Computed values

formula  space group  method  heat of formation [eV per atom]
Mn4 O11 Sr4  Amm2, orthorhombic  r2SCAN  -2.6
As4 Mg5 Nd1  P-3m1, trigonal  r2SCAN  -0.9
B1 Ni1 O3  R-3, rhombohedral  PBE  -1.5
Au1 Br6 Cs2 Sb1  Fm-3m, cubic  r2SCAN+rVV10  -1.1